Ir₃Fe₅ [Cmmm, no. 65] by DFT (r2SCAN) => mean interband ε2 from 800 to 2500 nm 44
Sc₆Ge₂SiS₃ [C2/m, no. 12] by DFT (r2SCAN) => mean interband ε2 from 800 to 2500 nm 16
LaPtAl3 [Pnma] by DFT (r2SCAN) => mean interband ε2 from 800 to 2500 nm 30
CuPd2PtO6 [Cmmm] by r2SCAN+U => mean interband ε2 from 800 to 2500 nm 10
Zn₃Ta₂Ge [P6₃/mmc, no. 194] by DFT (r2SCAN) => mean interband ε2 from 800 to 2500 nm 34
Pd₉NbSc₂ [P4/mmm, no. 123] by DFT (r2SCAN) => mean interband ε2 from 800 to 2500 nm 17
HgPd₃ [I4/mmm, no. 139] by DFT (r2SCAN) => mean interband ε2 from 800 to 2500 nm 38
Al₃IrCa₃Si₂ [P-62m, no. 189] by DFT (r2SCAN) => mean interband ε2 from 800 to 2500 nm 15
NbZrGe [I4/mmm, no. 139] by DFT (r2SCAN) => mean interband ε2 from 800 to 2500 nm 33
Zr₃MgP₄ [P2/c, no. 13] by DFT (r2SCAN) => mean interband ε2 from 800 to 2500 nm 21
YPdSi3 [P2/m] by DFT (r2SCAN) => mean interband ε2 from 800 to 2500 nm 28
LiYCu2P2 [P-3m1] by DFT (r2SCAN) => mean interband ε2 from 800 to 2500 nm 10
CdCuSm [P-62m, no. 189] by DFT (r2SCAN) => mean interband ε2 from 800 to 2500 nm 36
SrCaMg2Sn2 [P-3m1] by DFT (r2SCAN) => mean interband ε2 from 800 to 2500 nm 5.3
BiInMg₂ [P2₁/m, no. 11] by r2SCAN+rVV10 => mean interband ε2 from 800 to 2500 nm 39
Pt₃RuLa₂Ge₄ [P-4m2, no. 115] by DFT (r2SCAN) => mean interband ε2 from 800 to 2500 nm 31
LaSbSe [Imm2, no. 44] by r2SCAN+rVV10 => mean interband ε2 from 800 to 2500 nm 15
AlZn₁₆Sc₂ [R3m, no. 160] by DFT (r2SCAN) => mean interband ε2 from 800 to 2500 nm 47
TiAs2 [I4/mcm] by DFT (r2SCAN) => mean interband ε2 from 800 to 2500 nm 20
Y4BSe2S [I-4m2] by DFT (r2SCAN) => mean interband ε2 from 800 to 2500 nm 12
AlScGe [Cmcm, no. 63] by DFT (r2SCAN) => mean interband ε2 from 800 to 2500 nm 26
ScPd5Pt6 [Immm] by DFT (r2SCAN) => mean interband ε2 from 800 to 2500 nm 65
Ru₆ScY₅ [Immm, no. 71] by DFT (r2SCAN) => mean interband ε2 from 800 to 2500 nm 11
Al₄V₂Zr [I4/mmm, no. 139] by DFT (r2SCAN) => mean interband ε2 from 800 to 2500 nm 29